At the RPA@r²SCAN level, Zr₂AlB in R3̄m shows a formation enthalpy of -0.42 eV per atom.

At the WC level, Pd₃Cu₃Au₂ in Cmmm shows an electronic DOS in a window of about ±0.2 eV centered on the Fermi energy of 0.466 states/eV per atom.

According to r2SCAN, Mg₃HgN₂O in P4/mmm has a bulk elastic modulus of 126 GPa.

According to PBEsol, Sc₃Hf₂TiIr₆ in Cmmm has an electronic DOS in a window of about ±0.4 eV centered on the Fermi energy of 0.603 states/eV per atom.

At the r2SCAN level, a freestanding sheet of AmOBr shows a largest single-site spin moment (m_max) of 5.421 μB.

According to PET-MAD-S 1.6 (machine-learned potential), Pd₅AuBi in P4/mmm (remark: without LO-TO splitting) has a highest-frequency Γ mode without LO–TO splitting of 184 1/cm.

At the PBEsol level, YSO in C2/m (Cm-ordered, unlike-pair fraction 54%) shows a density ρ of 4.409 g/cm3 and a mean distance to the closest neighbouring atom of 2.175 Å.

According to HSE06, RbTaP₂O₈ in C2/m (remark: doubtful) has an electron effective mass of 1.11 m_0.

According to rev-vdW-DF2, HgN₃ in P2₁/c (at 1 GPa) has a mean atomic volume of 15.8 Å^3/atom.

According to GAM, LiNbRuSi in F-43m (remark: without LO-TO splitting) has a highest-frequency Γ mode without LO–TO splitting of 539 1/cm.

According to PBEsol, Heusler UNi₂In has a mean atomic volume of 16.2 Å^3/atom.

According to PET-MAD-S 1.6 (machine-learned potential), RaAgSH in P4/nmm has a frequency of the lowest Γ-point optical mode (negative values denote imaginary frequencies) of 40.92 1/cm.

According to optB86b-vdW, CrRu₂ZnGa in Pmmn has a magnetization M of 0.22 μ_B/atom.

According to HSE06, Cu₂HgHfS₃Se in Cm has a calculated band-gap energy of 1.51 eV.

According to r2SCAN, K2FeO2F4 in C2/m has a formation enthalpy of -1.99 eV per atom.

At the HSE06 level, Gd₂Pd₆In in P3̄m1 (ε_[0001] = +0.75%, uniaxial) shows a spin polarisation near the Fermi level of 3.44 %, a largest single-site spin moment (m_max) of 7.098 μB, an energy difference ΔE with respect to the unstrained lattice of 0.236 meV per atom and a uniaxial stress (+ tensile, − compressive) of 0.509 GPa.

According to PET-OMat-S (machine-learned potential), Ta8Ge in I4/mmm (on the lattice of Ta8In) has a bulk elastic modulus of 152 GPa.

At the PBEsol level, Sr₂Ta₂O₇ in Cmc2₁ ((001) biaxial strain, ε∥ = +3%, ε⊥ = 0) shows an energy difference ΔE with respect to the unstrained lattice of 24.64 meV per atom and a mean in-plane stress (negative in compression) of 9.287 GPa.

According to r2SCAN, Sr₂Ca₂Bi₂Se in I4/mmm (at 2 GPa) has a dilatation ΔV/V of -4.968 %.

According to r2SCAN, Sb₂AlP₂As in I4/mmm has a mean atomic volume of 20.8 Å^3/atom.

According to PBEsol, SbIn₃S₄Te₂ in Cm (+1.6% strain along the [001] axis, no transverse cell relaxation) has a calculated minimum direct band gap of 1.496 eV.

According to rev-vdW-DF2, MnNiS₂ in P4̄m2 has an electronic DOS in a window of about ±0.2 eV centered on the Fermi energy of 0.587 states/eV per atom and a Fermi-surface average of vF of 2.864 10⁵ m/s.

At the r2SCAN level, Ru₇Al₂ in P3̄m1 shows a magnetization M of 0.30 μ_B/atom.

At the AM05 level, MgIrAgIn in P-43m (remark: doubtful: it includes the strain energy of another functional's geometry) shows an energy difference ΔE with respect to the F4̄3m ordered configuration of -6.961 meV per atom.